Relaxed structures from a DFT study of the ligand transfer F* + AlCl(CH3)2 → CH3* + AlFCl(CH3), which hands CH3 to a top Zn atom (originally bonded to 4 F and 1 O; already with 1 CH3 in place of as many F; already 4.5 Å from its original site) on fluorinated wurtzite ZnO(10-10), with 11.9 F per nm²

They can include metastable forms and reference structures, such as a clean host or a free molecule. Learned potentials proposed many of the starting structures, and made any amorphous part.

A slab (AlC3ClF31H9O48Zn64), relaxed in r2SCAN+rVV10 with the first 72 atoms held:
157
Lattice="12.232 0 0 -5.4269 10.9622 0 0 0 30" pbc="T T F"
F 7.604 2.604 6
F 3.189 5.344 6
F -1.225 8.085 6
F 6.592 10.825 6
F 5.708 0.108 6.566
F 1.293 2.848 6.566
F 9.11 5.589 6.566
F 4.696 8.329 6.566
Zn 0.763 1.065 7.164
Zn 8.58 3.806 7.164
Zn 4.166 6.546 7.164
Zn -0.249 9.287 7.164
Zn 6.806 1.475 7.353
Zn 2.391 4.216 7.353
Zn -2.023 6.957 7.353
Zn 5.794 9.697 7.353
O 2.419 0.333 7.753
O 10.237 3.073 7.753
O 5.822 5.814 7.753
O 1.407 8.554 7.753
F 8.484 0.379 7.923
F 4.069 3.119 7.923
F -0.345 5.86 7.923
F 7.472 8.6 7.923
O 11.643 0.29 8.563
Zn 10.093 1.431 8.645
O 7.228 3.031 8.563
Zn 5.678 4.171 8.645
O 2.813 5.771 8.563
Zn 1.264 6.912 8.645
O -1.601 8.512 8.563
Zn -3.151 9.652 8.645
Zn 3.641 1.34 8.679
Zn -0.774 4.081 8.679
Zn 7.043 6.822 8.679
Zn 2.629 9.562 8.679
F 5.519 0.695 8.988
F 1.105 3.436 8.988
F 8.922 6.176 8.988
F 4.507 8.917 8.988
Zn 12.2 0.006 10.413
Zn 7.785 2.747 10.413
Zn 3.371 5.487 10.413
Zn -1.044 8.228 10.413
O 9.46 1.704 10.505
O 5.045 4.444 10.505
O 0.63 7.185 10.505
O -3.784 9.925 10.505
O 3.331 1.725 10.573
O -1.083 4.466 10.573
O 6.734 7.206 10.573
O 2.319 9.947 10.573
Zn 6.114 0.017 10.766
Zn 1.699 2.757 10.766
Zn -2.716 5.498 10.766
Zn 5.102 8.238 10.766
Zn 9.171 0.023 11.44
Zn 10.832 2.724 11.447
Zn 4.756 2.763 11.44
Zn 0.342 5.504 11.44
Zn 6.417 5.465 11.447
Zn -4.073 8.244 11.44
Zn 2.002 8.205 11.447
Zn -2.412 10.946 11.447
O 0.27 1.677 11.48
O 6.446 1.766 11.519
O 8.087 4.417 11.48
O 2.031 4.507 11.519
O -2.384 7.247 11.519
O 3.673 7.158 11.48
O -0.742 9.898 11.48
O 5.433 9.988 11.519
O 2.469 0.274 13.333
O 8.698 0.409 13.33
O 4.223 3.132 13.296
Zn 8.663 4.082 13.339
O 5.893 5.792 13.313
O -0.19 5.85 13.334
Zn 4.188 6.775 13.327
O 1.467 8.542 13.303
O 7.663 8.592 13.342
Zn 0.807 1.351 13.363
Zn 7.018 1.415 13.355
O 10.315 3.021 13.35
Zn 2.544 4.154 13.38
Zn -1.868 6.888 13.4
Zn -0.232 9.539 13.354
Zn 5.994 9.645 13.371
Zn 3.902 1.367 14.007
Zn 2.916 9.6 13.999
Zn -0.5 4.109 14.134
Zn 7.34 6.839 14.062
O 4.539 8.535 14.132
O 5.563 0.361 14.156
O 11.711 0.333 14.335
O 1.157 3.089 14.264
O 7.252 3.113 14.288
Zn 5.56 4.13 14.345
O 2.812 5.827 14.331
O 8.96 5.79 14.308
Zn 1.135 6.886 14.401
O -1.571 8.55 14.358
Zn 10.05 1.368 14.471
Zn -3.24 9.596 14.472
F 3.339 1.857 15.829
F 2.255 10.2 15.802
F -1.228 4.467 15.932
F 6.612 7.237 15.888
Zn 5.797 0.045 16.046
Zn 4.835 8.155 16.008
Zn 7.832 2.827 16.098
Zn 0.082 0.014 16.244
Zn 1.486 2.701 16.169
O 5.029 4.519 16.165
Zn 9.327 5.43 16.222
Zn 3.364 5.594 16.193
O 0.751 7.383 16.206
Zn -0.927 8.277 16.244
O 9.382 1.717 16.323
O -3.755 9.891 16.333
F 5.042 10.051 16.433
F 6.228 1.825 16.831
O 0.118 1.747 16.948
F -2.546 7.224 16.901
F 2.481 4.079 17.111
O 3.691 7.214 17.109
O -0.721 9.965 17.064
O 7.967 4.448 17.156
Zn 2.063 8.224 17.233
Zn 8.992 0.124 17.337
Zn 6.254 5.512 17.334
Zn 4.495 3.02 17.408
Zn 10.826 2.682 17.586
Zn -4.123 8.458 17.715
Zn -2.334 10.757 17.667
F 3.579 1.581 18.302
F 7.156 6.899 18.334
F 2.522 9.785 18.257
F 6.601 9.724 18.398
F 5.658 4.072 18.663
F 10.236 0.622 18.841
H -2.114 4.924 18.831
Zn 7.883 3.643 18.888
F -2.97 9.429 18.923
C -1.465 4.053 18.975
H -0.442 4.444 19.014
H 1.021 1.499 19.64
Al 6.026 10.665 19.759
H -1.69 3.619 19.95
C 0.563 0.91 20.441
H 8.6 1.771 20.421
C 7.915 2.615 20.493
H 6.908 2.256 20.699
H 1.365 0.365 20.944
Cl 4.929 9.344 20.988
H 0.15 1.616 21.167
H 8.239 3.26 21.311

A slab (AlC3ClF31H9O48Zn64), relaxed in r2SCAN+rVV10 with the first 72 atoms held:
157
Lattice="12.232 0 0 -5.4269 10.9622 0 0 0 30" pbc="T T F"
F 7.604 2.604 6
F 3.189 5.344 6
F -1.225 8.085 6
F 6.592 10.825 6
F 5.708 0.108 6.566
F 1.293 2.848 6.566
F 9.11 5.589 6.566
F 4.696 8.329 6.566
Zn 0.763 1.065 7.164
Zn 8.58 3.806 7.164
Zn 4.166 6.546 7.164
Zn -0.249 9.287 7.164
Zn 6.806 1.475 7.353
Zn 2.391 4.216 7.353
Zn -2.023 6.957 7.353
Zn 5.794 9.697 7.353
O 2.419 0.333 7.753
O 10.237 3.073 7.753
O 5.822 5.814 7.753
O 1.407 8.554 7.753
F 8.484 0.379 7.923
F 4.069 3.119 7.923
F -0.345 5.86 7.923
F 7.472 8.6 7.923
O 11.643 0.29 8.563
Zn 10.093 1.431 8.645
O 7.228 3.031 8.563
Zn 5.678 4.171 8.645
O 2.813 5.771 8.563
Zn 1.264 6.912 8.645
O -1.601 8.512 8.563
Zn -3.151 9.652 8.645
Zn 3.641 1.34 8.679
Zn -0.774 4.081 8.679
Zn 7.043 6.822 8.679
Zn 2.629 9.562 8.679
F 5.519 0.695 8.988
F 1.105 3.436 8.988
F 8.922 6.176 8.988
F 4.507 8.917 8.988
Zn 12.2 0.006 10.413
Zn 7.785 2.747 10.413
Zn 3.371 5.487 10.413
Zn -1.044 8.228 10.413
O 9.46 1.704 10.505
O 5.045 4.444 10.505
O 0.63 7.185 10.505
O -3.784 9.925 10.505
O 3.331 1.725 10.573
O -1.083 4.466 10.573
O 6.734 7.206 10.573
O 2.319 9.947 10.573
Zn 6.114 0.017 10.766
Zn 1.699 2.757 10.766
Zn -2.716 5.498 10.766
Zn 5.102 8.238 10.766
Zn 9.171 0.023 11.44
Zn 10.832 2.724 11.447
Zn 4.756 2.763 11.44
Zn 0.342 5.504 11.44
Zn 6.417 5.465 11.447
Zn -4.073 8.244 11.44
Zn 2.002 8.205 11.447
Zn -2.412 10.946 11.447
O 0.27 1.677 11.48
O 6.446 1.766 11.519
O 8.087 4.417 11.48
O 2.031 4.507 11.519
O -2.384 7.247 11.519
O 3.673 7.158 11.48
O -0.742 9.898 11.48
O 5.433 9.988 11.519
O 2.458 0.288 13.326
O 8.677 0.415 13.32
O 10.313 3.022 13.344
O 4.245 3.118 13.311
O -0.185 5.85 13.328
O 5.881 5.773 13.312
Zn 4.195 6.792 13.336
O 1.468 8.544 13.304
O 7.643 8.599 13.321
Zn 0.792 1.358 13.362
Zn 7 1.44 13.385
Zn 2.568 4.146 13.375
Zn 8.644 4.058 13.351
Zn -1.852 6.889 13.386
Zn -0.225 9.548 13.353
Zn 5.979 9.648 13.368
Zn 3.904 1.358 14.034
Zn 7.343 6.827 14.005
Zn 2.897 9.617 14.015
Zn -0.499 4.106 14.118
O 5.564 0.349 14.185
O 4.531 8.56 14.172
O 11.657 0.351 14.318
O 1.161 3.094 14.258
O 2.813 5.828 14.317
O 8.968 5.798 14.261
O -1.58 8.556 14.343
O 7.309 3.088 14.398
Zn 5.609 4.098 14.366
Zn 1.14 6.88 14.386
Zn -3.247 9.595 14.42
Zn 9.987 1.395 14.475
F 3.284 1.793 15.846
F 6.656 7.245 15.818
F 2.296 10.238 15.826
F -1.248 4.47 15.904
Zn 4.881 8.151 16.028
Zn 5.81 0.027 16.089
Zn 0.091 0.099 16.163
Zn 1.489 2.732 16.17
O 5.03 4.5 16.161
Zn 9.299 5.437 16.161
Zn 3.386 5.575 16.167
O 0.728 7.396 16.18
Zn -0.937 8.302 16.221
Zn 7.841 2.822 16.31
O -3.817 9.892 16.265
O 9.41 1.67 16.36
F 6.157 1.835 16.803
F 5.285 9.929 16.761
F -2.574 7.243 16.896
O 0.138 1.769 16.972
F 2.481 4.096 17.114
O 3.702 7.197 17.086
O -0.802 9.982 17.064
O 7.973 4.547 17.188
Zn 2.072 8.186 17.194
Zn 9.113 0.088 17.448
Zn 6.214 5.509 17.365
Zn 4.502 3.03 17.46
Zn -4.151 8.432 17.534
Zn 10.824 2.713 17.562
Zn -2.406 10.804 17.643
F 2.495 9.727 18.232
F 3.551 1.595 18.323
F 6.892 7.134 18.252
F 5.552 4.154 18.697
H -1.801 5.076 18.665
F -3.352 9.6 18.844
C -1.398 4.095 18.938
F 7.952 2.291 18.982
H -0.331 4.257 19.127
Zn 8.033 4.398 19.164
Cl 10.212 0.413 19.475
H -1.834 3.78 19.889
H 1.048 10.687 20.148
Al 8.381 1.386 20.429
H 7.434 6.291 20.713
C 7.895 5.314 20.845
C 6.988 0.185 20.995
H 8.884 5.427 21.288
F 9.07 2.488 21.457
H 7.281 4.712 21.515
H 6.241 0.725 21.584
H 1.946 10.34 21.622

A slab (C2F30H6O48Zn64), relaxed in r2SCAN+rVV10 with the first 72 atoms held:
150
Lattice="12.232 0 0 -5.4269 10.9622 0 0 0 30" pbc="T T F"
F 7.604 2.604 6
F 3.189 5.344 6
F -1.225 8.085 6
F 6.592 10.825 6
F 5.708 0.108 6.566
F 1.293 2.848 6.566
F 9.11 5.589 6.566
F 4.696 8.329 6.566
Zn 0.763 1.065 7.164
Zn 8.58 3.806 7.164
Zn 4.166 6.546 7.164
Zn -0.249 9.287 7.164
Zn 6.806 1.475 7.353
Zn 2.391 4.216 7.353
Zn -2.023 6.957 7.353
Zn 5.794 9.697 7.353
O 2.419 0.333 7.753
O 10.237 3.073 7.753
O 5.822 5.814 7.753
O 1.407 8.554 7.753
F 8.484 0.379 7.923
F 4.069 3.119 7.923
F -0.345 5.86 7.923
F 7.472 8.6 7.923
O 11.643 0.29 8.563
Zn 10.093 1.431 8.645
O 7.228 3.031 8.563
Zn 5.678 4.171 8.645
O 2.813 5.771 8.563
Zn 1.264 6.912 8.645
O -1.601 8.512 8.563
Zn -3.151 9.652 8.645
Zn 3.641 1.34 8.679
Zn -0.774 4.081 8.679
Zn 7.043 6.822 8.679
Zn 2.629 9.562 8.679
F 5.519 0.695 8.988
F 1.105 3.436 8.988
F 8.922 6.176 8.988
F 4.507 8.917 8.988
Zn 12.2 0.006 10.413
Zn 7.785 2.747 10.413
Zn 3.371 5.487 10.413
Zn -1.044 8.228 10.413
O 9.46 1.704 10.505
O 5.045 4.444 10.505
O 0.63 7.185 10.505
O -3.784 9.925 10.505
O 3.331 1.725 10.573
O -1.083 4.466 10.573
O 6.734 7.206 10.573
O 2.319 9.947 10.573
Zn 6.114 0.017 10.766
Zn 1.699 2.757 10.766
Zn -2.716 5.498 10.766
Zn 5.102 8.238 10.766
Zn 9.171 0.023 11.44
Zn 10.832 2.724 11.447
Zn 4.756 2.763 11.44
Zn 0.342 5.504 11.44
Zn 6.417 5.465 11.447
Zn -4.073 8.244 11.44
Zn 2.002 8.205 11.447
Zn -2.412 10.946 11.447
O 0.27 1.677 11.48
O 6.446 1.766 11.519
O 8.087 4.417 11.48
O 2.031 4.507 11.519
O -2.384 7.247 11.519
O 3.673 7.158 11.48
O -0.742 9.898 11.48
O 5.433 9.988 11.519
O 2.467 0.294 13.328
O 8.658 0.386 13.309
O 10.309 3.033 13.325
O 4.242 3.138 13.304
Zn 8.638 4.064 13.338
O 5.887 5.803 13.327
O -0.176 5.852 13.34
O 1.471 8.526 13.312
O 7.655 8.608 13.31
Zn 0.801 1.355 13.359
Zn 6.986 1.409 13.37
Zn 2.56 4.159 13.387
Zn 4.192 6.818 13.351
Zn -1.853 6.887 13.389
Zn -0.224 9.531 13.353
Zn 5.983 9.637 13.369
Zn 3.911 1.374 14.012
Zn 7.333 6.857 14.044
Zn 2.89 9.601 14.045
Zn -0.505 4.108 14.117
O 5.551 0.338 14.195
O 4.54 8.576 14.213
O 11.68 0.338 14.326
O 1.152 3.09 14.262
O 7.263 3.089 14.319
O 8.951 5.798 14.26
O -1.589 8.556 14.344
Zn 10.007 1.373 14.394
Zn 5.582 4.13 14.38
O 2.855 5.817 14.358
Zn 1.17 6.859 14.418
Zn -3.253 9.605 14.43
F 3.319 1.882 15.819
F 6.766 7.523 15.843
F -1.267 4.415 15.907
F 2.239 10.198 15.856
Zn 5.746 0.012 16.1
Zn 9.258 5.378 16.14
Zn 4.914 8.209 16.092
Zn 0.068 0.099 16.192
O 9.398 1.647 16.22
Zn 1.46 2.733 16.174
Zn 7.812 2.759 16.159
O 5.126 4.457 16.224
Zn 3.521 5.582 16.21
O 0.731 7.391 16.199
Zn -0.941 8.272 16.215
O -3.833 9.894 16.274
F 6.189 1.781 16.862
F -2.563 7.178 16.858
F 5.256 9.997 16.903
O 0.129 1.772 17.023
F 2.478 4.112 17.076
O 3.696 7.24 17.079
O -0.828 9.942 17.089
O 8.115 4.332 17.228
Zn 2.07 8.217 17.198
Zn 9.009 0.149 17.45
Zn 4.388 2.945 17.425
Zn 10.724 2.6 17.527
Zn 8.036 8.309 17.453
Zn 6.371 5.13 17.667
Zn -2.478 10.684 17.664
F 3.403 1.501 18.285
H -0.286 4.348 18.284
F 7.024 6.87 18.255
F 2.57 9.719 18.291
F 9.484 1.423 18.818
F 5.256 4.019 18.79
C -1.223 4.184 18.83
F -3.411 9.42 18.824
H -1.653 5.194 18.877
Zn 8.932 3.664 19.085
H -0.939 3.886 19.841
H 6.955 3.026 20.515
C 7.764 3.747 20.618
H 7.324 4.735 20.757
H 8.345 3.497 21.508
